First-principles data

CuSe (10-10) surface (P6_3/mmc), thickness t = 6.7 Å / DFT-PBE / average nearest-neighbor distance 2.521 Å / film thickness (nucleus to nucleus) 5.467 Å / shortest interatomic distance d_min 2.490 Å
TiAl (11-20) surface (P-6m2), thickness t = 5.7 Å / DFT-PBEsol / average nearest-neighbor distance 2.685 Å / film thickness (nucleus to nucleus) 4.139 Å / shortest interatomic distance d_min 2.648 Å
L10 PtNi (P4/mmm), (110) surface, 9.5 Å film / DFT-PBEsol / average nearest-neighbor distance 2.562 Å / film thickness (nucleus to nucleus) 7.526 Å / shortest interatomic distance d_min 2.536 Å
L12 AuCu3 (111) surface (Pm-3m), thickness t = 10.7 Å / DFT-PBEsol / average nearest-neighbor distance 2.584 Å / film thickness (nucleus to nucleus) 8.635 Å / shortest interatomic distance d_min 2.549 Å
Ta2PdSe6 (C2/m), nanosheet, 2 ML / PBE+D3(BJ) / average nearest-neighbor distance 2.532 Å / geometric thickness (center to center of the outermost atoms) 10.01 Å / mean spacing of neighbouring layers 6.095 Å
LiI (Fm-3m), (001) surface, 5.9 Å film / DFT-PBEsol / average nearest-neighbor distance 2.788 Å / film thickness (nucleus to nucleus) 3.228 Å / shortest interatomic distance d_min 2.788 Å
T′-La2CuO4 (100) surface, thickness t = 6.0 Å / DFT-PBE / average nearest-neighbor distance 2.157 Å / film thickness (nucleus to nucleus) 4.095 Å / shortest interatomic distance d_min 1.897 Å
ZrTi2C3 (10-10) surface (P-3m1), thickness t = 11.0 Å / DFT-PBE / average nearest-neighbor distance 2.109 Å / film thickness (nucleus to nucleus) 9.688 Å / shortest interatomic distance d_min 1.988 Å
Sc2Pb, thin film exposing the (10-10) face, approximately 9 Å thick, with Hf on the outermost Sc sites / DFT-PBE / average nearest-neighbor distance 2.942 Å / geometric thickness (center to center of the outermost atoms) 7.781 Å / nearest-neighbour distance from a substitution site to the rest of the slab 2.906 Å
TiO2(B) (C2/m), (001) face, thickness t = 6.3 Å / DFT-PBEsol / average nearest-neighbor distance 1.855 Å / film thickness (nucleus to nucleus) 4.606 Å / shortest interatomic distance d_min 1.792 Å
CoC2N2S2 (C2/m), nanosheet, 2 ML / r2SCAN+rVV10 / average nearest-neighbor distance 1.400 Å / geometric thickness (center to center of the outermost atoms) 8.773 Å / mean spacing of neighbouring layers 5.763 Å
Bi2Te2Se (R-3m), nanosheet, 2 ML / PBE+D3(BJ) / average nearest-neighbor distance 3.054 Å / geometric thickness (center to center of the outermost atoms) 17.19 Å / mean spacing of neighbouring layers 9.946 Å
NbSi2, thin film exposing the (0001) face, approximately 9 Å thick, with Ti on the outermost Nb sites / DFT-PBEsol / average nearest-neighbor distance 2.559 Å / geometric thickness (center to center of the outermost atoms) 6.588 Å / nearest-neighbour distance from a substitution site to the rest of the slab 2.559 Å
Au (110) surface (Fm-3m), thickness t = 13.0 Å / DFT-PBEsol / average nearest-neighbor distance 2.820 Å / film thickness (nucleus to nucleus) 11.31 Å / shortest interatomic distance d_min 2.798 Å
PtNiSi2 (010) surface (Pmc2_1), thickness t = 5.8 Å / DFT-PBEsol / average nearest-neighbor distance 2.301 Å / film thickness (nucleus to nucleus) 4.507 Å / shortest interatomic distance d_min 2.277 Å
NiSi2 (111) surface (Fm-3m), thickness t = 18.9 Å / DFT-PBE / average nearest-neighbor distance 2.341 Å / film thickness (nucleus to nucleus) 17.05 Å / shortest interatomic distance d_min 2.315 Å